Simulation summary

We ran HISS on substitutional In on the As site near the In-terminated InAs(001) surface covered with HfO2 (5.0 Å into the InAs from interface 2, the lower cation-terminated (001) face of InAs against HfO2, at a site bonded to 4 In) (remark: one site in one model; shallow levels aren't counted; includes a wider rearrangement of the stack; its depth differs with its charge) and found that its equilibrium charge state with EF = E_VBM of InAs is 4 e and its favored charge state under n-type-limit conditions, EF = EC of InAs is -1 e.